When SiClCH3/CoSi2(110) with mixed Co/Si termination is calculated with r2SCAN+rVV10//rev-vdW-DF2 (remark: the same calculation in rev-vdW-DF2 missed its lab check), the reaction energy of formation from gaseous CH4, SiH4, HCl and H2 is -1.53 eV.
We ran LDA + Landauer transport on Co solute at the fcc Ir Σ3 (112)[1-10] STGB (replacing Ir, 2.76 solute atoms per nm²) (remark: the same calculation in r2SCAN missed its lab check on pure metals' clean boundaries; the functionals differ widely on the added resistance; what a magnetic solute adds depends strongly on the functional; the functionals differ on the solute's moment; may not be converged) and found that its RA_↑ is 1.25 fΩ m² and its RA_↓ is 1.14 fΩ m².
When the reaction N-H* + N-AlMe(OiPr)* → (N)2Al(OiPr)* + CH4 (later ligand exchange; following N-H* + AlMe2(OiPr) → N-AlMe(OiPr)* + CH4; the grafted Al is bonded to one N and two NH2 of the surface) on (0001)-oriented beta-Si3N4 with surface concentrations of 6.0 NH2/nm2 and 6.0 NH/nm2 (lateral cell size 1.50 nm²) is calculated with r2SCAN+rVV10 (remark: not checked against measurements; other bonds change too), the reaction energy to the separated products is 0.03 eV, the energy of reaction to the adsorbed products, without desorption is -0.13 eV and the energy change on desorption of the product molecule (adsorbed → gas) is 0.17 eV.
We ran LDA on r2SCAN+rVV10 geometries on the short-circuited Pt/o-Hf0.5Zr0.5O2/Pt heterostructure (polar Pca2_1 phase, all layers (111)-oriented) (6 cation planes thick, ordered alloy, fcc Pt strained to fit the film, abrupt single-domain model, polarization counted from cubic fluorite, with La in place of all the outermost cations and 1/2 O removed for each outermost cation at its top interface, polarized toward the top interface) (remark: not checked against measurements; an electrode reconstructed) and found that its electric field across the film thickness (negative when opposing the polarisation) is 3.3 MV/cm.